Calculated properties

## (010) orthorhombic MgPb$_{2}$S$_{3}$ surface (space group #71), 11.5 Å thick
r2SCAN results
VBM depth below vacuum: 4.42 eV

## InAlPAs (space group P-4m2), neutral Al-on-As antisite, 32-atom cell, from the pure elements
PBEsol results
ΔE$_{f}$: 2.80 eV

## rhombohedral Co$_{2}$AgCu (space group #160)
EAM (force field) results
bulk modulus K: 138 GPa

## triclinic Zn$_{7}$Ga$_{3}$ (space group #2)
r2SCAN results
atomic volume: 15.6 Å³/atom

## monoclinic ordered Mg$_{0.5}$Cd$_{0.5}$Te (space group #8)
SOGGA results
m$_{e}$*: 0.12 m0

## rhombohedral sodium hexachlorozirconate (Na$_{2}$ZrCl$_{6}$) (space group #148), nanosheet, 1 layer thick
HSE06+D3(BJ) results
remark: doubtful: it includes the strain energy of another functional's geometry
E$_{f}$: -2.01 eV per atom

## tetragonal RhPd$_{6}$Ni (space group #123), $\mathrm{Co_{Rh}}$, site fraction 1/4
optPBE-vdW results
N(E) within ~0.4 eV of E$_{F}$: 1.593 states/eV per atom
near-E$_{F}$ spin polarization: -26.93 %
total spin magnetic moment of the cell: 14.09 μB
maximum site-projected spin moment: 2.069 μB

## InSnI3 (space group C2/m), (110) surface, 8.6 Å film
r2SCAN results
VBM depth below vacuum: 5.70 eV

## (110) cubic NiCuZnAl surface (space group #216), 4.1 Å thick
r2SCAN results
N(E) within ~0.2 eV of E$_{F}$: 0.556 states/eV per atom

## tetragonal YNiSi (space group #109), $\mathrm{Co_{Ni}}$, site fraction 1/10
HSE06 results
substitutional energy: 1.18 eV

## BaAg2BiP (space group P4/nmm), Mg substituting for Ag (4-fold site), 1 in 16
HSE06 results
remark: doubtful
substitutional energy: -1.24 eV

## rhombohedral In$_{4}$GaAlN$_{6}$ (space group #146), $\mathrm{Pb_{In}}$ (site 2 of 2), site fraction 1/8
PBEsol results
remark: doubtful: the moment doesn't fit the electron count, so bands are partly filled on this k-mesh
total spin magnetic moment of the cell: 0.875 μB
maximum site-projected spin moment: 0.168 μB